crystal, symmetry, case, method, remark, a_iso for calcium-43 [MHz], anisotropic ⁴³Ca hyperfine constant b (A∥ = a + 2b) [MHz]
α-GaN, -, "F_i–Ca_Ga, charge -1, spin 1/2, about C1 symmetry, nucleus: Ca with 1 F at 2.19 Å and 4 N at 2.22 to 2.40 Å, part of the defect, 2.4 Å from the atom with the most spin", DFT-HSE06, the isotropic part lacks core polarization, -8.68, -3.94
monoclinic HfO2, "P2_1/c, #14", "Zr_Hf–Ca_Hf, charge -1, spin 1/2, about C1 symmetry, nucleus: Ca with 7 O at 2.20 to 2.39 Å, part of the defect, 2.36 Å from the atom with the most spin", r²SCAN on HSE06 geometries, this charge is never the stable one; the isotropic part lacks core polarization, -8.71, -2.54
w-AlN, -, "Ca_Al–Ca_Al, charge +1, spin 3/2, about C1 symmetry, nucleus: Ca with 5 N at 2.17 to 2.89 Å, part of the defect, 2.22 Å from the atom with the most spin", PBEsol on HSE06 geometries, the ground state is unsure; the isotropic part lacks core polarization, 3.51, -2.25
alpha-Al2O3, R-3c, "C on Al's site next to Ca on Al's site, charge -1, spin 1/2, about C1 symmetry, nucleus: Ca with 6 O at 2.06 to 2.37 Å, part of the defect, 3.18 Å from the atom with the most spin", DD-PBE0 on HSE06 geometries, the isotropic part lacks core polarization, -1.57, -0.36